With SCAN, we obtain for Co substituting for Pt in pyrite-type PtP2 (Pa-3) (1 in 8) (remark: doubtful: it includes the strain energy of another functional's geometry) an energy of substitution of 1.68 eV.
Calculations on a S-for-O substitution (next to 2 As and 1 Ru) in RuAsO4 (No. 109) (on 1 of 16 sublattice sites) with MACE-MPA-0 (machine-learned potential) yield an energy of substitution of 2.79 eV.
Calculations on a Sn-for-Bi substitution in YZrBi (No. 139) (on 1 of 10 sublattice sites) with HSE06 (remark: doubtful: it includes the strain energy of another functional's geometry) yield an energy of substitution of 0.07 eV.
Calculations on an As-for-W substitution in BaWO4 (No. 15) (on 1 of 4 sublattice sites) with HSE06 yield an energy of substitution of 6.05 eV.
With rVV10, we obtain for a Se-for-Te substitution (6-fold site) in Sn2Sb2STe4 (No. 164) (on 1 of 16 sublattice sites) an energy of substitution of -0.28 eV.
Calculations on a Ti-for-Ge substitution in GeSb2Te4 (No. 160) (on 1 of 7 sublattice sites) with r²SCAN (remark: doubtful: it includes the strain energy of another functional's geometry) yield an energy of substitution of -0.95 eV.
With LDA, we obtain for an Al-for-Ga substitution in orthorhombic Ga2Se3 (No. 44) (on 1 of 18 sublattice sites) an energy of substitution of -0.70 eV.
With PBEsol, we obtain for a P-for-Te substitution (next to 1 Cd and 3 Zn) in ordered Cd0.5Zn0.5Se0.5Te0.5 (No. 6) (on 1 of 8 sublattice sites) an energy of substitution of 1.26 eV.
Calculations on an Ag-for-Ru substitution in Mg2RuGa (No. 194) (on 1 of 8 sublattice sites) with r²SCAN (remark: doubtful) yield an energy of substitution of 0.21 eV.
Calculations on a Pb-for-In substitution in In2Se (No. 194) (on 1 of 16 sublattice sites) with LDA (remark: doubtful: it includes the strain energy of another functional's geometry) yield an energy of substitution of 0.23 eV.
Calculations on a Co-for-Al substitution in orthorhombic AgAlO2 (on 1 of 8 sublattice sites) with r²SCAN yield an energy of substitution of 5.79 eV.
With MS-B86bl, we obtain for a Sb-for-Se substitution (site 1 of 3) in ordered Cd0.5Hg0.5Se0.5Te0.5 (No. 156) (on 1 of 9 sublattice sites) (remark: doubtful: it includes the strain energy of another functional's geometry) an energy of substitution of 1.10 eV.
With N12, we obtain for a P-for-N substitution (next to 2 Al, 1 Ga and 3 Sc) in Sc2Ga3AlN6 (No. 12) (on 1 of 18 sublattice sites) (remark: doubtful: it includes the strain energy of another functional's geometry) an energy of substitution of 3.24 eV.
With PET-OMat-S (machine-learned potential), we obtain for a Pt-for-Pd substitution (site 3 of 7) in Fe3Pd13 (No. 38) (on 1 of 26 sublattice sites) an energy of substitution of -0.10 eV.
Calculations on Al substituting for Se in BiSeO3Cl (P212121) (1 in 4) with MACE-MPA-0+D3(BJ) (machine-learned potential) yield an energy of substitution of -2.80 eV.
Calculations on a S-for-N substitution in Ti3TaN (No. 221) (on 1 of 8 sublattice sites) with PBEsol yield an energy of substitution of 2.11 eV.
With r²SCAN, we obtain for Cu substituting for In in corundum-type In2O3 (R-3c) (1 in 12) an energy of substitution of 3.84 eV.
With PBEsol, we obtain for Cu substituting for Mo in MoP (P3m1) (1 in 18) (remark: doubtful) an energy of substitution of 2.50 eV.
Calculations on Cr substituting for V (next to 2 Ru and 6 V) in V8Ru (I4/mmm) (1 in 24) with PBEsol yield an energy of substitution of 0.11 eV.
Calculations on a N-for-O substitution in ScCuOS (No. 166) (on 1 of 8 sublattice sites) with HSE06 (remark: doubtful: it includes the strain energy of another functional's geometry) yield an energy of substitution of 4.43 eV.
Calculations on Ce substituting for W in hexagonal WSi2 (P6222) (1 in 9) with HSE06 yield an energy of substitution of 2.36 eV.
With r²SCAN, we obtain for a Ga-for-Hg substitution (next to 2 Se and 2 Te) in Cd2Hg4Se3Te3 (No. 8) (on 1 of 12 sublattice sites) (remark: doubtful) an energy of substitution of -0.27 eV.
Calculations on a Se-for-Po substitution in Ra2CuPoO6 (No. 225) (on 1 of 4 sublattice sites) with BEEF-vdW (remark: doubtful: it includes the strain energy of another functional's geometry) yield an energy of substitution of 1.03 eV.
Calculations on a P-for-Si substitution (next to 2 Ge and 2 Si) in Sn5Ge3Si4 (No. 6) (on 1 of 8 sublattice sites) with PBEsol yield an energy of substitution of 0.30 eV.
Calculations on an Al-for-Mo substitution in A15 Mo3Sn (No. 223) (on 1 of 24 sublattice sites) with TM (remark: doubtful: it includes the strain energy of another functional's geometry) yield an energy of substitution of 0.48 eV.
With r²SCAN, we obtain for an In-for-Zn substitution in BaLaAu2Zn2 (No. 164) (on 1 of 8 sublattice sites) an energy of substitution of -0.14 eV.
With PET-MAD-S 1.6 (machine-learned potential), we obtain for an As-for-Bi substitution (site 1 of 3) in La6SbBi5 (No. 12) (on 1 of 15 sublattice sites) an energy of substitution of -0.78 eV.
Calculations on an Al-for-Cd substitution in ordered Mg0.25Cd0.25Hg0.5Te (No. 160) (on 1 of 4 sublattice sites) with MACE-MPA-0 (machine-learned potential) yield an energy of substitution of 0.48 eV.
Calculations on a Zn-for-Al substitution (6-fold site) in MgGaAlO4 (No. 8) (on 1 of 8 sublattice sites) with HSE06 yield an energy of substitution of 6.48 eV.
With LDA, we obtain for S substituting for O (4-fold site) in Ti3O4 (I4/mmm) (1 in 20) (remark: doubtful: it includes the strain energy of another functional's geometry) an energy of substitution of 4.49 eV.
Calculations on an Al-for-Ge substitution in Co5Ge3 (No. 193) (on 1 of 12 sublattice sites) with r²SCAN yield an energy of substitution of -1.12 eV.
With r²SCAN, we obtain for Y substituting for Hf in HfCuGe2 (P4/nmm) (1 in 8) an energy of substitution of -0.05 eV.